DFT results

ordered Sc₀.₇₅Al₀.₂₅N (No. 47)
functional: PBEsol
energy relative to the I4/mmm order: -17.99 meV/atom

Pb4S3Se (Cmmm)
functional: optB86b-vdW
remark: doubtful: it includes the strain energy of another functional's geometry
energy relative to the I4/mmm order: -2.505 meV/atom

InSc₂YN₄ (No. 119)
functional: PET-MAD-S 1.6+D3(BJ) (machine-learned potential)
energy relative to the I4/mmm order: -14.26 meV/atom

Pb₃S₂Te (No. 63)
functional: PBE0
remark: doubtful: it includes the strain energy of another functional's geometry
energy relative to the I4/mmm order: -5.585 meV/atom